Calculated properties

hexagonal CuCaGeH (space group P-6m2, No. 187) by DFT (PBE) => ΔEf -0.32 eV atom⁻¹
cubic Rh2MgLu (space group Fm-3m, No. 225) by r2SCAN+rVV10 => ΔEf -0.78 eV atom⁻¹
orthorhombic HfRb2O3 (space group Cmcm, No. 63) by r2SCAN meta-GGA => ΔEf -2.70 eV atom⁻¹
orthorhombic K3PS4 (space group Pnma, No. 62) by r2SCAN+rVV10 => ΔEf -1.20 eV atom⁻¹
cubic TlTh (space group Fm-3m, No. 225) by r2SCAN meta-GGA => ΔEf -0.02 eV atom⁻¹
Hf2MoB6 (space group R-3m) by r2SCAN meta-GGA => ΔEf -0.80 eV atom⁻¹
YbPb2 (space group Cmmm) by r2SCAN meta-GGA => ΔEf -0.47 eV atom⁻¹
cubic AlRe2Ti (space group Fm-3m, No. 225) by r2SCAN meta-GGA => ΔEf -0.21 eV atom⁻¹
monoclinic TlBa4NaN2 (space group Cm, No. 8) by DFT (PBEsol) => ΔEf -0.43 eV atom⁻¹
monoclinic PdP4S5 (space group Cm, No. 8) by r2SCAN+rVV10 => ΔEf -0.22 eV atom⁻¹
V2Mo2O11 (space group C2) by r2SCAN+rVV10 => ΔEf -2.26 eV atom⁻¹
cubic BeZr (space group Pm-3m, No. 221) by r2SCAN meta-GGA => ΔEf -0.12 eV atom⁻¹
tetragonal Al3Ga2Sc (space group P4/mmm, No. 123) by r2SCAN meta-GGA => ΔEf -0.26 eV atom⁻¹
orthorhombic CuYBaSe3 (space group Cmcm, No. 63) by r2SCAN+rVV10 => ΔEf -1.86 eV atom⁻¹
tetragonal Bi4Li2Na3 (space group I4/mmm, No. 139) by r2SCAN+rVV10 => ΔEf -0.42 eV atom⁻¹
Lu2NiPd (space group R-3m) by r2SCAN meta-GGA => ΔEf -0.67 eV atom⁻¹
rhombohedral SnCdNi3S2 (space group R-3m, No. 166) by DFT (PBEsol) => ΔEf -0.45 eV atom⁻¹
Na2SO3 (space group P-3) by r2SCAN meta-GGA => ΔEf -1.81 eV atom⁻¹; vs lab value: formation enthalpy -261.2 kcal/mol (291 K)
tetragonal ZnCu4Zr3 (space group P4/mmm, No. 123), NM calculation by r2SCAN meta-GGA => ΔEf -0.10 eV atom⁻¹
LuSe2S (space group Cmcm) by vdW-DF3-opt2 => ΔEf -1.28 eV atom⁻¹
triclinic Tl2I3O9 (space group P-1, No. 2) by r2SCAN+rVV10 => ΔEf -0.54 eV atom⁻¹
orthorhombic LuCl3 (space group Cmcm, No. 63) by r2SCAN+rVV10 => ΔEf -2.60 eV atom⁻¹; vs lab value: LuCl3 (C2/m): formation enthalpy -985.7 kJ/mol (298 K)
orthorhombic CuBi2CsS4 (space group Cmcm, No. 63) by r2SCAN meta-GGA => ΔEf -0.65 eV atom⁻¹
rhombohedral RhLiO3 (space group R3c, No. 161) by r2SCAN meta-GGA => ΔEf -1.15 eV atom⁻¹
monoclinic BeLiB2N3 (space group C2, No. 5) by DFT (PBE) => ΔEf -1.07 eV atom⁻¹
monoclinic NbTaNF7 (space group P21, No. 4) by r2SCAN+D4 => ΔEf -3.04 eV atom⁻¹
Mg2TaN3 (space group Immm) by r2SCAN meta-GGA => ΔEf -1.30 eV atom⁻¹
cubic Na3N (space group Pm-3m, No. 221) by r2SCAN+rVV10 => ΔEf 0.19 eV atom⁻¹
tetragonal CrNaSe (space group P4/nmm, No. 129) by r2SCAN+rVV10 => ΔEf -0.72 eV atom⁻¹
trigonal Be2MgAs2 (space group P-3m1, No. 164) by r2SCAN meta-GGA => ΔEf -0.44 eV atom⁻¹
cubic Cd3CaO4 (space group Pm-3m, No. 221) by r2SCAN+rVV10 => ΔEf -1.81 eV atom⁻¹
In4Te4SeS (space group Pc) by r2SCAN+rVV10 => ΔEf -0.49 eV atom⁻¹